Calculated properties

crystal; space group; theory; Poisson's ratio (Hill average); longitudinal speed of sound in a polycrystal [km/s]; transverse speed of sound in a polycrystal [km/s]; elastic Debye temperature [K]
K2SeBr6 (potassium hexabromoselenate); Fm-3m, #225; DFT-r2SCAN; 0.281; 2.641; 1.457; 152.0